DFT results

## hydroxylated m-HfO<sub>2</sub>(001) at a bridging OH coverage of 7.6 nm⁻², surface Hf atom (bonded to 6 O, and to F of the adsorbate; 1.2 Å below the adsorbate-free surface's top heavy atom) beside intact adsorbed BF3, surface concentration Γ = 0.95 nm⁻²
r²SCAN+rVV10 results
shortest Hf-O bond distance: 2.05 Å
max. Hf-O bond distance: 2.21 Å
Hf–F bond length to the adsorbate: 2.23 Å